First-principles data

With PBEsol ΔSCF on r2SCAN+rVV10 geometries, we obtain for a surface Ru atom (bonded to 2 H and 9 Ru, and to O of the adsorbate; level with the adsorbate-free surface's top heavy atom; one of 3 alike) beside reacted atomic O (turned into OH (with H from the slab, on Ru)) on Ru(0001) surface with a monolayer of hydrogen adsorbed at fcc hollow sites (0.99 nm⁻² coverage) (remark: other products may be lower) a core-level Ru 3d5/2 binding energy (from the Fermi level, calibrated to one measured line) of 279.97 eV and a core-level Ru 3d5/2 binding-energy shift (relative to the substrate's own line) of -0.02 eV.